With DFT-PBE, we obtain for TiO2 in P3_221 ((0001)-plane biaxial strain: +0.8%) an out-of-plane strain ε⊥ for the (0001) orientation of -1.052 %.
Calculations on Sn4S7Te in P3m1 (+1.5% biaxial strain in the (0001) plane) with r2SCAN+D3(BJ) yield an out-of-plane strain ε⊥ for the (0001) orientation of -1.110 %.
Calculations on HfTiBN in R3m ((0001)-plane biaxial strain: +1%) with DFT-PBE yield an out-of-plane strain ε⊥ for the (0001) orientation of -0.656 %.
With rVV10, we obtain for CrNbS4 in P-6m2 ((0001)-plane biaxial strain: -2.4%) (remark: doubtful) an out-of-plane strain ε⊥ for the (0001) orientation of 0.962 %.